According to r2SCAN with HSE06 band edges, Ru_i in tetragonal ZrO2 (remark: a lower state may be missing; such peaks were too low in GaN) has an emission peak energy for radiative electron capture in charge state +3 of 2.54 eV. At the r2SCAN with HSE06 band edges + a polaron self-interaction correction level, Ba_Ga in β-Ga2O3 (space group C2/m, No. 12) (on the 4i site with 4 O neighbours at a mean 1.85 Å) (remark: such peaks were too low in GaN; this method missed its lab check on levels) shows an emission peak energy for radiative electron capture in charge state 0 of 1.14 eV. According to r2SCAN with HSE06 band edges, interstitial P in cubic Y2O3 (space group Ia-3) (remark: a lower state may be missing; such peaks were too low in GaN) has a vertical emission energy for radiative hole capture by the -1 state of 2.08 eV. At the r2SCAN with HSE06 band edges level, F_C in C (space group Fd-3m, No. 227) (remark: such peaks were too low in GaN) shows a vertical emission energy for radiative hole capture by the -1 state of 3.60 eV.